Calculations on MnSnSb2O8 (Cmmm) with r2SCAN+U yield a mean phonon frequency (Mn) of 213 cm-1, a mean phonon frequency (Sn) of 209 cm-1, a mean phonon frequency (Sb) of 232 cm-1 and a mean phonon frequency (O) of 455 cm-1.
With r2SCAN with spin–orbit coupling, we obtain for electron carriers in Sr6GeO8 (Fm-3m) a Seebeck coefficient at 300 K (doping 1e+18 per cm³) of -376 μV/K, a Seebeck coefficient at 300 K (doping 1e+19 per cm³) of -188 μV/K and a Seebeck coefficient at 300 K (doping 1e+20 per cm³) of -56 μV/K.
With HSE06 with spin–orbit coupling, we obtain for p-type transport in AgScSnS4 (Imma) a highest power factor over relaxation time (with a coefficient of at least 100 microvolt per K, 300 K) of 12 ×10¹⁰ W/(m K² s).
Calculations on GaSnS2 (I4/mcm) with r2SCAN (remark: has imaginary modes) yield a most imaginary phonon frequency of -67 cm-1 and a highest phonon frequency of 373 cm-1.
Calculations on Sr2CuCl6 (P21/c) with r2SCAN+rVV10 yield a vibrational free energy (50 K) of 27 meV/atom, a vibrational free energy (100 K) of 23 meV/atom, a vibrational free energy (200 K) of 1 meV/atom, a vibrational free energy (298 K) of -32 meV/atom, a vibrational free energy (600 K) of -175 meV/atom and a vibrational free energy (1000 K) of -425 meV/atom.
Calculations on Ca2ZnP2 (Cmc21) with r2SCAN yield a strongest Raman line of 159 cm-1, a strongest Raman line percent of area of 18, a strongest Raman line efficiency of 380 ×10⁻⁹ per cm per sr, a total Raman efficiency of 2100 ×10⁻⁹ per cm per sr and a mean electronic permittivity of 8.39.
Calculations on GeNF (Cmc21) with r2SCAN+rVV10 and r2SCAN yield an electron Frohlich coupling of 1.42, an electron polaron binding of 88 meV, an electron polaron mass of 0.46 m_e, a hole Frohlich coupling of 3.48, a hole polaron binding of 221 meV and a mean longitudinal polar phonon of 60 meV.
Calculations on Mg2MoO4(SeO3) (P21) with r2SCAN yield an elastic constant (C44) of 39.2 GPa, an elastic constant (C55) of 31.8 GPa, an elastic constant (C66) of 24.0 GPa, an elastic constant (C15) of 2.5 GPa, an elastic constant (C25) of 16.6 GPa and an elastic constant (C35) of 5.1 GPa.